Mn5FeGe2 in Amm2, No. 38
functional: r²SCAN+rVV10
D(E) averaged from about 0.2 eV below to about 0.2 eV above EF: 0.604 states/eV per atom
DOS spin polarization near EF: -26.36 %
maximum local spin moment: 3.599 μB

NbCrN2 in P-6m2, No. 187
functional: MS2
formation enthalpy: -0.72 eV atom⁻¹

NbZrTa2Si8 in Amm2, No. 38
functional: MACE-MPA-0 (machine-learned potential)
remark: without LO-TO splitting
ω_max(Γ): 413 cm⁻¹

In3PAsN in Pm
functional: PBE
average N-site bond length (4 nearest neighbors): 2.289 Å